r2SCAN+rVV10 predicts that Ba4RhAuZn2 in #187 has a mean Bader basin volume (Ba) of 47.3 Å³, a mean Bader basin volume (Rh) of 32.0 Å³, a mean Bader basin volume (Au) of 33.5 Å³ and a mean Bader basin volume (Zn) of 22.7 Å³. r2SCAN+U+rVV10 gives CuS2O6F2 in P-1 an electrons per atom (filled shells, Cu 3d) of 9.1, a band centre from the valence band top (filled shells, Cu 3d) of -3.24 eV, an electrons per atom (filled shells, S 3p) of 1.3, a band centre from the valence band top (filled shells, S 3p) of -6.59 eV, an electrons per atom (filled shells, O 2p) of 4.9 and a band centre from the valence band top (filled shells, O 2p) of -3.24 eV. hybrid DFT (HSE06) predicts that calcium tungsten oxide (CaWO4) in #36 has a calculated band gap of 3.67 eV. DFT (r2SCAN) gives La2FeSn4 in Amm2 a states at Fermi level with spin-orbit coupling of 0.45 per eV per atom. r2SCAN+rVV10 predicts that Rb3AuI2 in #71 has an electrons per atom (filled shells, Rb 4p) of 6.0, a band centre from the valence band top (filled shells, Rb 4p) of -9.81 eV, an electrons per atom (filled shells, Au 5d) of 10, a band centre from the valence band top (filled shells, Au 5d) of -0.96 eV, an electrons per atom (filled shells, I 5p) of 5.7 and a band centre from the valence band top (filled shells, I 5p) of -0.93 eV. r2SCAN+rVV10 gives SbAs2P in #160 a field gradient Vzz (Sb) of -11.7 ×10²¹ V/m², a field gradient's asymmetry (Sb) of 0.00, a quadrupole coupling size (Sb) of 153 MHz, a highest NQR line (Sb) of 46.0 MHz, a field gradient Vzz (P) of -1.71 ×10²¹ V/m² and a field gradient's asymmetry (P) of 0.00. DFT (r2SCAN) predicts that Rh3PtGe4 in #6 has a plasma frequency of 3.61 eV, a rms Fermi velocity of 5.17 ×10⁵ m/s, a resistivity times mean free path of 21.8 ×10⁻¹⁶ Ω m², a lowest plasma frequency of 1.78 eV, a highest plasma frequency of 5.36 eV and a resistivity times mean free path along best axis of 10.8 ×10⁻¹⁶ Ω m². r2SCAN+rVV10 predicts that pyrite-type CdSe2 in Pa-3 has a mean Bader basin volume (Cd) of 18.0 Å³ and a mean Bader basin volume (Se) of 27.6 Å³. DFT (r2SCAN) gives LaYNpO6 in P-31c a nearest neighbours (Np–O) of 2.07 Å, a nearest neighbours (Y–O) of 2.26 Å and a nearest neighbours (La–O) of 2.47 Å. DFT (r2SCAN) predicts that ZrVSb in #139 has a sizes of spin moments (with spin-orbit coupling, V) of 1.61 μB. DFT (r2SCAN) gives ScTiGa6 in #123 a permittivity at 633 nm (ε1) of 3.1 and a permittivity at 633 nm (ε2) of 31. DFT (r2SCAN) gives LaYb4O(BO3)3 in #8 a mean Bader basin volume (La) of 19.0 Å³, a mean Bader basin volume (Yb) of 14.8 Å³, a mean Bader basin volume (B) of 1.7 Å³ and a mean Bader basin volume (O) of 15.1 Å³.